First-principles data

ordered Zr0.5Ti0.5Zn (space group Fm-3m, #225) | r2SCAN | heat of formation: -0.26 eV per atom
Cr2NaTe4 (space group P2/m, #10) | r2SCAN (remark: the magnetic order is undecided) | total magnetic moment per atom: 0.79 Bohr magnetons per atom